Calculated properties

Q: What does PET-MAD-S 1.6 (machine-learned potential) give for a (0001)-oriented surface of α-quartz SiO2 (space group P3121) (film 5.5 angstroms in thickness)?
A: The surface energy is 2.55 J/m2.
Experimentally, SiO2 (quartz, P3121) has a mean surface energy of 0.78 J/m² (powder).

Task: estimate the DFT-PBE result for a (3 1 1)-oriented surface of face-centered cubic Ru (film 6.9 angstroms in thickness).
Answer: average nearest-neighbor distance 2.568 Å, slab thickness between the outermost nuclei 5.377 Å and minimum interatomic distance 2.568 Å

Q: What does DFT-PBE give for the (10-10) surface of Pd2In3 (space group P-3m1) (12.0 Å film)?
A: The surface energy is 0.98 J/m2.

Task: estimate the PBE+D3(BJ) result for an atomically thin sheet of MoSSe (space group C2/m) (2-layer-thick film).
Answer: cleaving energy 0.56 J/m2

Task: estimate the DFT-PBE result for a (10-10)-oriented surface of NiAs-type CuSn (space group P63/mmc) (film 14.2 angstroms in thickness).
Answer: electron work function 4.24 eV

Task: estimate the r2SCAN+D3(BJ) result for a neutral molybdenum-site vacancy (site 2 of 2) in Mo2W2S5Se3 (space group P3m1) (36-atom supercell) (remark: doubtful).
Answer: M_tot per cell 0.160 μB and maximum local spin moment 0.060 μB

Q: What does PW91 give for a (1 0 0)-oriented surface of CaBa2B2O6 (space group C2/m) (film 12.6 angstroms in thickness) (remark: doubtful: it includes the strain energy of another functional's geometry)?
A: The surface energy is 0.76 J/m2.

Q: What does DFT-PBE give for a (0 0 1)-oriented surface of Tc (space group Fm-3m) (film 21.3 angstroms in thickness)?
A: The average nearest-neighbor distance is 2.693 Å, the slab thickness between the outermost nuclei is 19.12 Å and the minimum interatomic distance is 2.626 Å.

Task: estimate the rev-vdW-DF2 result for an atomically thin sheet of V2NiO6 (space group C2/m) (1-layer).
Answer: enthalpy of formation -2.08 eV/atom

Task: estimate the DFT (LDA) result for a sheet of ZrTiP2Cl2 (remark: doubtful).
Answer: electron affinity 4.89 eV

Q: What does DFT-PBE give for a (11-20)-oriented surface of Pb3C2Ge (space group P3m1) (film 4.0 angstroms in thickness)?
A: The average nearest-neighbor distance is 2.321 Å, the slab thickness between the outermost nuclei is 3.350 Å and the minimum interatomic distance is 2.211 Å.

Task: estimate the DFT-PBEsol result for rock salt LaSb (space group Fm-3m).
Answer: enthalpy of formation -1.25 eV/atom
As measured, LaSb (Fm-3m) has a formation enthalpy of -70.8 kcal/mol (NaCl type).